Calculations on cubic RuZn6 (space group Fm-3m) with r2SCAN yield a density of states within about 0.4 eV of the Fermi level of 0.337 states/eV per atom. Calculations on Nb-site W (W_Nb) in tetragonal Nb2Pd9Bi (space group P4/mmm) (1 of 4 replaced) with HSE12s yield a density of states within about 0.4 eV of the Fermi level of 0.525 states/eV per atom. Calculations on TaSe2 (space group P-6m2) with r2SCAN yield a density of states within about 0.4 eV of the Fermi level of 0.634 states/eV per atom. With HISS, we obtain for trigonal ZrTa2Pt2Se10 (space group P3m1) a density of states within about 0.4 eV of the Fermi level of 0.225 states/eV per atom. With BEEF-vdW, we obtain for a neutral vacancy on the Pt sublattice (V_Pt) (10-fold site) in tetragonal Pt5SnSb (space group P4/mmm) (cell size N_atoms = 28) a density of states within about 0.4 eV of the Fermi level of 0.390 states/eV per atom. Calculations on neutral antisite Ga on the Ti sublattice (Ga_Ti) (6-fold site) in tetragonal Ti5GaSb2 (space group I4/mcm) (cell size N_atoms = 32) with HSE06 yield a density of states within about 0.4 eV of the Fermi level of 0.515 states/eV per atom. Calculations on a neutral vacancy on the Zr sublattice (V_Zr) in hexagonal Sc2ZrS3 (space group P63/mmc) (cell size N_atoms = 36) with HSE06 yield a density of states within about 0.4 eV of the Fermi level of 0.386 states/eV per atom. Calculations on Ta-site Hf (Hf_Ta) in rhombohedral Ta2Nb2CrC5 (space group R-3m) (1 of 8 replaced) with r2SCAN yield a density of states within about 0.4 eV of the Fermi level of 0.281 states/eV per atom, a spin polarisation near the Fermi level of 0.85 %, a net spin moment of the cell of 9.046 μB and a largest spin moment on one atom of 2.292 μB. With LDA, we obtain for cubic Yb2MnS4 (space group Fd-3m) (remark: 4f moments left out) a density of states within about 0.4 eV of the Fermi level of 0.048 states/eV per atom, a spin polarisation near the Fermi level of 10.88 % and a largest spin moment on one atom of 4.028 μB. With r2SCAN, we obtain for Ti4Hf2Ir4Co2Al3Ga (space group Fmm2) a density of states within about 0.4 eV of the Fermi level of 0.660 states/eV per atom and an energy of mixing from Ti2HfIr2CoAl2 and Ti2HfIr2CoGa2 in the P-4m2 structure of 1.510 meV/atom. With LDA, we obtain for Mg-site Zn (Zn_Mg) in cubic Mg4Rh7As6 (space group Im-3m) (1 of 8 replaced) a density of states within about 0.4 eV of the Fermi level of 0.366 states/eV per atom. Calculations on a neutral vacancy on the Ti sublattice (V_Ti) in monoclinic WTi2SnS8 (space group C2/m) (cell size N_atoms = 36) with r²SCAN+SOC yield a density of states within about 0.4 eV of the Fermi level of 0.286 states/eV per atom.